First-principles data

- NbSi₂C₃ (#44), (1 0 0) surface, film thickness 9.4 Å: r²SCAN nearest-neighbor distance averaged over all atoms 1.884 angstrom, distance between the top and bottom atomic planes of the slab 7.968 angstrom, separation of the closest pair of atoms 1.806 angstrom
- intermetallic TaW₄Mo₄, (100) surface slab, thickness t ≈ 10 Å (ordered-cell indices): r²SCAN electron work function 4.2 eV